Computed values

Formula  Symmetry  System  Method  Remark  Result
N4Si3  -  nitrogen recoil atom, β-Si3N4 structure, off the threefold axes, bonded to 3 Si, 182-atom cell at 0 K, kicked about 3° off [0001], 34° from pointing at a bonded neighbour, on a line that passes 0.1 Å from the N atom 2.9 Å ahead, one trajectory after a recoil of 20.6 eV  r²SCAN molecular dynamics  -  potential energy increase ΔU with respect to the ideal lattice after 26.78 fs 15.63 eV; potential energy increase ΔU with respect to the ideal lattice after 40.1 fs 16.65 eV; potential energy increase ΔU with respect to the ideal lattice after 57.73 fs 16.08 eV; potential energy increase ΔU with respect to the ideal lattice after 88.48 fs 13.93 eV; potential energy increase ΔU with respect to the ideal lattice after 130.59 fs 11.89 eV; potential energy increase ΔU with respect to the ideal lattice after 196.66 fs 11.94 eV
cubic CSi  F-43m, no. 216  carbon recoil atom, bonded to 4 Si, 184-atom cell at 0 K, kicked along [0.75 0.4 1], 54° from pointing at a bonded neighbour, on a line that passes 1.0 Å from the C atom 2.9 Å ahead, one trajectory after a recoil of 27.1 eV  HSE06 on r²SCAN geometries  not checked against measurements  highest potential energy of any trajectory frame, referenced to the ideal crystal 23.38 eV